DFT results

compound; case; functional; remark; result
bare W(110); "reaction iPrOH → C3H7O* + H* (by C-H scission; iPrOH = isopropanol), 1.13 nm² cell"; r2SCAN+rVV10; -; "dTS(C–H) of the bond cleaved in the reaction 1.45 Å; TS imaginary frequency (lower bound) 1096 cm-1"
bare Cu(111) surface; "reaction Hacac → C5H7O2* + H* (by C-H scission; Hacac = acetylacetone (enol)), surface cell area 0.88 nm²"; r2SCAN+rVV10; -; "dTS(C–H) of the bond cleaved in the reaction 1.58 Å; TS imaginary frequency (lower bound) 1070 cm-1"
bare Mo(110) surface; "reaction hexyne → C6H9* + H* (by C-H scission; hexyne = 3-hexyne), surface cell area 1.12 nm²"; r2SCAN+rVV10; -; "dTS(C–H) of the bond cleaved in the reaction 1.64 Å; TS imaginary frequency (lower bound) 948 cm-1; ZPE correction to the transition-state energy, relative to the separated reactants -0.20 eV"
bare C54-TiSi2(001); "reaction Hf(OtBu)4 → C16H35HfO4* + H* (by C-H scission; Hf(OtBu)4 = tetrakis(tert-butoxo)hafnium), 1.57 nm² cell"; r2SCAN+rVV10; the slab has a lower form; "dTS(C–H) of the bond cleaved in the reaction 1.65 Å; TS imaginary frequency (lower bound) 893 cm-1; ZPE correction to the transition-state energy, relative to the separated reactants -0.11 eV"
bare Ru(0001) surface; "reaction Hf(NMe2)4 → C8H23HfN4* + H* (by C-H scission; Hf(NMe2)4 = tetrakis(dimethylamido)hafnium), surface cell area 1.01 nm²"; r2SCAN+rVV10; crowded by its periodic images; "dTS(C–H) of the bond cleaved in the reaction 1.52 Å; TS imaginary frequency (lower bound) 969 cm-1; ZPE correction to the transition-state energy, relative to the separated reactants -0.12 eV"
4H-SiC(0001) (rest of the surface covered with H); reaction CH3* + H* → CH4(g) (recombinative desorption) at two neighbouring top atoms (Si-CH3 and Si-H), cell area 0.98 nm²; r2SCAN+rVV10; -; "saddle-point distance R(C···H) of the bond formed in the reaction 1.23 Å; TS bond length of the scissile Si-C bond 2.21 Å; TS bond length of the scissile Si-H bond 2.15 Å; lower limit of the transition-state imaginary vibrational frequency 440 cm-1"
otherwise H-terminated GaN(0001)-(2×2) with N adatoms; reaction C2H5* + H* → C2H6(g) (recombinative desorption) at an adatom and the nearest rest atom (N-C2H5 and Ga-H), 1.05 nm² supercell; r2SCAN+rVV10; the reference surface relaxed to a lower form; "R(C-H) in the transition-state geometry, new bond 1.77 Å; TS bond length of the N–C bond that is cleaved 3.64 Å; TS bond length of the Ga–H bond that is cleaved 1.65 Å; lower limit of the transition-state imaginary frequency 506 cm-1"